Simulation summary

formula	space group	case	functional	remark	result	measured
NaBaAgSnTe4	I-4	-	DFT-r2SCAN	doubtful	orientationally averaged electronic relative permittivity εr,∞ 7.444; polarization-averaged long-wavelength refractive index 2.728	-
SnC	P3m1	+2.4% biaxial strain in the (0001) plane, other dimensions held	DFT-r2SCAN	doubtful	orientationally averaged electronic relative permittivity εr,∞ 10.18; polarization-averaged long-wavelength refractive index 3.191	-
cubic Ca3SbBr3	Pm-3m	-	r²SCAN+D3(BJ)	-	orientationally averaged electronic relative permittivity εr,∞ 4.617; polarization-averaged long-wavelength refractive index 2.149; optical birefringence (extraordinary minus ordinary) 0.000	-
trigonal RbCdBiI6	P312	at 1.5 GPa	r²SCAN+D3(BJ)-ATM	-	orientationally averaged electronic relative permittivity εr,∞ 4.498; polarization-averaged long-wavelength refractive index 2.121; optical birefringence (extraordinary minus ordinary) -0.177	-
orthorhombic Na2CdHfSe2Te2	Fmm2	-	DFT-PBEsol	doubtful	orientationally averaged electronic relative permittivity εr,∞ 5.283; polarization-averaged long-wavelength refractive index 2.298	-
KTl2Br3	Immm	-	DFT-PBEsol	-	orientationally averaged electronic relative permittivity εr,∞ 4.261; polarization-averaged long-wavelength refractive index 2.064	-
scheelite-type HfSiO4	I41/a	-	PBEsol+U	-	orientationally averaged electronic relative permittivity εr,∞ 4.327; polarization-averaged long-wavelength refractive index 2.080; optical birefringence (extraordinary minus ordinary) -0.015	HfSiO4 (phase not stated): electronic permittivity 3.8
SrPdO3	P6322	-	DFT-r2SCAN	-	orientationally averaged electronic relative permittivity εr,∞ 4.813; polarization-averaged long-wavelength refractive index 2.194	-